ωB97M-V//r2SCAN+rVV10 predicts that the reaction C4H9O2* + H* → C4H10O2 at a full inhibitor layer of butanal (bound by butanal + H* → C4H9O*; 3.0 per nm²) on hydroxylated ($\bar{1}$11) surface of monoclinic ZrO$_{2}$, with 4.5 bridging OH groups per nm² (1.33 nm² supercell) (remark: r2SCAN+rVV10 missed its lab check on layers' densities and losses; the reference surface relaxed to a lower form) has an activation barrier of 1.14 eV, a reaction energy ΔE, products in the adsorbed state of 0.86 eV, a ΔE$_{rxn}$ (separated products) of 2.76 eV and a byproduct desorption energy, E$_{des}$ of 1.91 eV. B3LYP-D4/C-PCM with no outer waters gives [Ru(S$_{2}$O$_{3}$)(H$_{2}$O)$_{5}$]+ (solvent: water) (octahedral, doublet, ligand bound by 1 S; ligand, in any protonation state: thiosulfate) a Ru–S bond distance to the ligand of 2.252 angstrom, a min. Ru–water bond length of 2.075 angstrom and a longest Ru–O(H2O) bond of 2.149 angstrom. DFT-HSE06 predicts that a Ta interstitial defect in diamond cubic Si (charge +1, spin 1, about C3v symmetry, nucleus: Si with 4 Si at 2.35 to 2.36 Å, 4.52 Å from the atom with the most spin, mean of 3 alike) (remark: the ground state is unsure; sensitive to the k-mesh) has a Voronoi spin population of the atom of 0.004 electrons, a s contribution to the site's PAW-sphere spin magnetisation of -0.001 electrons, a net p-electron spin within the atom's projector augmented-wave sphere of -0.004 electrons and a d-projected spin magnetization within the atom's PAW sphere of 0.002 electrons. HSE06//r2SCAN+rVV10 gives a rearranged form of fluorinated wurtzite ZnO(10-10), with F, after adsorbing 6.0 HF per nm² (1.34 nm² cell) (remark: a rebuilt layer, which a real surface needn't reach) an E$_{HOMO}$ of the slab's top half (vs. vacuum level) of -8.26 eV and a LUMO energy of the top half of the slab with respect to the vacuum level of -4.78 eV. ωB97M-V//ωB97X-D3(BJ) gives gaseous MoCpMe (name: (cyclopentadienyl)(methyl)molybdenum) (remark: not checked against measurements) an ionisation energy (vertical) of 6.39 eV, an ionization energy (adiabatic) of 6.16 eV, a vertical electron affinity of 0.45 eV, an adiabatic electron affinity of 0.52 eV and an E(neutral) − E(anion) at the anion's equilibrium geometry of 0.76 eV. transition-state theory on rev-vdW-DF2//r2SCAN+rVV10 predicts that the reaction Mo(NtBu)2(NMe2)2 → C12H29MoN4* + H* (by C-H scission; Mo(NtBu)2(NMe2)2 = bis(tert-butylimido)bis(dimethylamido)molybdenum) on clean W(110) surface (1.48 nm² surface unit cell, gas-phase pressure of 10 Pa) (remark: this method missed its lab check on sticking probabilities; with estimated vibrations) has a log10 of the net turnover frequency in s⁻¹ at 150 °C, neglecting competing reactions of 4.2, a log10 of the net turnover frequency in s⁻¹ at 250 °C, neglecting competing reactions of 4.1, a log10 of the net turnover frequency in s⁻¹ at 350 °C, neglecting competing reactions of 4.1 and a log10 of the net turnover frequency in s⁻¹ at 450 °C, neglecting competing reactions of 4.0. DD-PBE0 on HSE06 geometries gives a substitutional Mn impurity at the Ga site in wurtzite GaN in P6$_{3}$mc (charge -1, spin 5/2, about C3v symmetry, nucleus: Mn with 4 N at 2.07 to 2.08 Å, part of the defect and with the most spin) (remark: transition-metal guests' couplings missed their lab check; the orbital term is left out, and may be large) an isotropic part of the manganese-55 hyperfine interaction of -104 MHz and a ⁵⁵Mn anisotropic hyperfine coupling b (A∥ = a + 2b) of 0.21 MHz. ωB97M-V//ωB97X-D3(BJ) gives the removal of one hydrogen atom from an isolated AlH$_{3}$(PH$_{3}$) molecule to leave AlH$_{2}$(PH$_{3}$) (remark: not checked against measurements) a bond cleavage energy at 0 K of 3.67 eV. ωB97M-V//ωB97X-D3(BJ) predicts that gaseous Ir(cyclo[CH2CH2CHCHCH2CHCHCH])(EtCp) has a ground-state multiplicity of 2. DFT-r2SCAN gives Cu at the Σ7 (321)[-111] symmetric tilt grain boundary in fcc Al (one solute atom per 1.19 nm²) (remark: not checked against measurements) a FS segregation energy with the solute staying at the site exposed by cleavage, substitutional site in bulk Al as zero (negative = bound) of -0.08 eV. HSE06 ΔSCF on r2SCAN geometries gives a Zn atom (neighbours O at 1.98, 2.03 and 2.09 Å; H at 1.71 Å; nearest metal Zn at 3.02 Å; 1.71 Å from the defect) at an O vacancy holding one H (charge -1; as H on metal; the missing O was bonded to 1 In, 1 Ga and 1 Zn; nearest metals Zn at 1.8 Å, In at 2.4 Å, Ga at 2.8 Å, In at 2.9 Å and Zn at 3.0 Å) in amorphous InGaZnO4 of low density (5.53 g/cm³) (remark: not checked against measurements; a learned potential made the glass; metals trap two of the electrons, and in HSE06 such forms are almost never as stable as charge +1; includes a lasting rearrangement of the glass; without the cell's charged background, about 0.2 eV higher per unit of positive charge) a ΔE$_{B}$(Zn 2p) with respect to the pristine-film Zn average of 0.37 eV. a mean-field microkinetic model on RPBE//rev-vdW-DF2 (worse than guessing on published processes) predicts that thermal ALD of Rh on Rh(111) from Rh(acetylacetonate)(CO)$_{2}$, followed by N$_{2}$H$_{4}$ (doses: 10 Pa for 2 s then 100 Pa for 10 s, with 5 s purges, acac: acetylacetonate) (remark: this model missed its lab check; the model has no sink for the precursor's carbon, so any that stays limits growth) has an ALD window lower temperature limit, 50–400 °C scan of 275 °C. PBEsol ΔSCF on HSE06 geometries gives an O atom (bonded to 1 H at 0.98 Å, 1 Ga at 1.84 Å and 1 Zn at 1.99 Å; bonded to the added H; 1.7 Å into the amorphous InGa3Zn2O8 from the interface) at a Ga vacancy with added 2 H (charge -1; 2.4 Å into the amorphous InGa3Zn2O8 from the interface) in a stack of amorphous Al2O3 on amorphous InGa3Zn2O8 (remark: atoms' shifts narrowly missed their lab check; one small model of the interface; includes a wider rearrangement of the stack) an O 1s binding energy shift relative to the average inside the defect-free amorphous InGa$_{3}$Zn$_{2}$O$_{8}$ of 0.26 eV, a ΔE$_{init}$(O 1s) relative to the mean binding energy inside defect-free a-InGa$_{3}$Zn$_{2}$O$_{8}$ of -0.55 eV and a core-hole screening part of the oxygen 1s XPS peak shift from the mean position inside the defect-free amorphous InGa$_{3}$Zn$_{2}$O$_{8}$ layer of 0.81 eV. r2SCAN-D4//ωB97X-D3(BJ) predicts that the gas-phase dissociative electron attachment e⁻ + C6H5Cl → C6H4Cl (SMILES Clc1[c]cccc1) + H⁻ (parent molecule: chlorobenzene) (remark: not checked against measurements) has a thermochemical reaction threshold ΔE(0 K) of 3.96 eV. RPBE at r2SCAN's lattice gives a substitutional Mg impurity at the Al site paired with a H interstitial defect in corundum (Al$_{2}$O$_{3}$) (q = 0, point group C1) a H–O bond length at the defect of 1.008 angstrom and a H···O distance from the defect H atom to the nearest acceptor it points toward of 1.699 angstrom. transition-state theory on r2SCAN+rVV10 gives the reaction Si-O + HF → Si-F + H-O of one molecule with one Si-O bond in amorphous phase of Hf$_{2}$Si$_{2}$O$_{5}$N$_{2}$ (at one 1.59 Å bond picked as typical, with the attacked Si bonded to 2 O and 2 N, and the leaving O to 1 Si and 1 Hf at an angle of 171° to the bond) (remark: not checked against measurements; a learned potential made the glass; other bonds change too; may be several orders of magnitude too high; the search is unsure in glasses with a metal; includes the molecule's move from another atom, where it may react more easily; rough, as the saddle's unstable mode wasn't resolved; the attacked bond doesn't fully break; no tunnelling or back reaction) a log₁₀ of the elementary-step rate constant in s⁻¹ once the molecule has reached the bond, at 25 °C of -11.8.